DFT results

RuAl(110)/Pca2_1-Hf0.5Zr0.5O2(001)/RuAl(110) heterostructure under short-circuit boundary conditions, 8 cation planes thick, ordered alloy, CsCl-type RuAl strained to fit the film, abrupt single-domain model, polarization counted from cubic fluorite, with 1/2 O removed for each outermost cation at its top interface, polarized toward the top interface, at the interface that the polarization points toward; r²SCAN+rVV10 (remark: not checked against measurements; the film reconstructed here); areal density of contacts from the film's Hf to the electrode's Al 6.3 per nm²; shortest length of contacts from the film's Hf to the electrode's Al 2.86 Å; mean length of contacts from the film's Hf to the electrode's Al 3.09 Å; areal density of contacts from the film's Zr to the electrode's Al 6.3 per nm²; shortest length of contacts from the film's Zr to the electrode's Al 2.91 Å; mean length of contacts from the film's Zr to the electrode's Al 3.03 Å
Mn substituting for Si at the coincidence interface of C54 TiSi2(001) with two sheets of graphene, one solute atom per 0.59 nm², matched at 1:4 surface cells, rotated by 0.1°, graphene strained by -2.8% and -3.4%, with a the shortest axis and c the longest; r²SCAN+rVV10 (remark: not checked against measurements; an idealized interface, with no sites tried inside the graphene; the fracture surfaces are metastable); free-surface segregation energy from a substitutional site in bulk TiSi2 (negative if bound) (solute on the TiSi2 fracture surface) -1.79 eV
ordered In0.25Al0.75As (P-43m), Ge substituting for In, an ordered alloy, with the pure elements as reservoirs; rev-vdW-DF2 with HSE06 band edges (remark: not checked against measurements); formation energy with Fermi level in mid gap 0.56 eV; most stable charge with Fermi level in mid gap 1 e
amorphous ternary oxide containing indium and zinc in a mole ratio of 1 to 3, Zn atom (neighbours O at 1.96, 2.08, 2.09 and 2.22 Å; H at 1.88 Å; nearest metal Zn at 2.96 Å; 1.88 Å from the defect) at an O vacancy holding one H (charge +1; as H on metal; the missing O was bonded to 4 Zn; nearest metals Zn at 1.9 Å, Zn at 2.0 Å, Zn at 2.0 Å, Zn at 3.0 Å and Zn at 3.5 Å); r²SCAN ΔSCF (remark: not checked against measurements; a learned potential made the glass; without the cell's charged background, about 0.2 eV higher per unit of positive charge); core-level Zn 2p binding-energy shift (relative to its element's mean in the defect-free film) 0.26 eV
diamond-cubic Ge (Fd-3m), As on Ge's site next to a vacancy of Ge, net spin 1 μB at charge -2 and 0 μB at charge -3; DFT-HSE06 (remark: less sure for a partly filled level; from an extrapolated curve; such barriers missed their lab check, and real ones can be far lower); classical capture barrier from the configuration-coordinate curves (hole capture at charge -3) 1.90 eV
otherwise hydrogen-terminated Si(110) surface, band of the Si-H stretch of SiH bonded to three Si (2 modes per cell) beside the reacting site before the step SiH2Cl2(g) → SiH2Cl* + Cl* (at two bonded surface atoms (bare Si and bare Si)), 1.3 nm² cell; DFT-PBEsol; harmonic wavenumber (intensity-weighted mean) 2082 cm-1
amorphous ternary oxide containing indium and zinc in a mole ratio of 1 to 2, O atom (neighbours Zn at 1.98 Å (which has 4 O), Zn at 1.99 Å (4 O), Zn at 2.02 Å (4 O), In at 2.15 Å (5 O)), defect-free, quenched sample 4; LAK ΔSCF on r²SCAN geometries (remark: not checked against measurements; a learned potential made the glass); core-level O 1s binding-energy shift (relative to its element's mean in the defect-free film) 0.46 eV
(0001)-oriented AlN with three-quarters of a monolayer of fluorine atoms, referenced to the topmost aluminum layer, C atom (bonded to 3 H and Si; one of 2 alike) of intact adsorbed SiMe3(NMe2), coverage 1.00 per nm²; r²SCAN on r²SCAN+rVV10 geometries (remark: the slab has an unscreened polarization field; a bond of the surface opens); Bader charge of C (ground state) -0.74 e; Bader charge of C (with the core hole, counting its charge) -1.39 e; adsorbate's gain of Bader electrons with the core hole (which overstates the charge transfer) 0.11; range of the initial-state C 1s shifts over the like atoms (highest less lowest) 0.10 eV